Computed values

Q: What does RPA@r2SCAN give for WSeO6 (R-3, no. 148)?
A: The mixing enthalpy with respect to R-3c WO3 and R-3c SeO3 is -14.36 meV atom⁻¹.